DFT results

Q: What does DD-PBE0 on HSE06 geometries give for the Be_Si-F_C associate in 4H-silicon carbide [P63mc] (4H polytype, charge 0, spin 1/2, on the hexagonal site of Si and the quasi-cubic site of C, about C1 symmetry, nucleus: Si with 4 C at 1.87 to 1.89 Å, 2.92 Å from the atom with the most spin) (remark: this charge is never the stable one; the isotropic part lacks core polarization)?
A: The Fermi-contact hyperfine coupling a for silicon-29 is -42.6 MHz and the axial spin-dipolar term b of the ²⁹Si A-tensor (A∥ = a_iso + 2b) is -1.98 MHz.